Calculated properties

InAu4Sc5(101) (P4/mmm, no. 123), 13.2 Å thick; r2SCAN; WF: 3.6 eV
LaY2In6 (P6/mmm), neutral Y-on-In antisite, 27-atom cell; r2SCAN; average nearest-neighbor outward relaxation at the defect site: 0.059 Å; largest displacement of a host atom: 0.310 Å
Nb3Te4 (P63/m), Mn substituting for Nb, 1 in 18; r2SCAN; substitution energy: 0.6 eV
Al2GeSe(110) (I-42d, no. 122), 8.1 Å thick; PBEsol; ionization potential (IP): 5.0 eV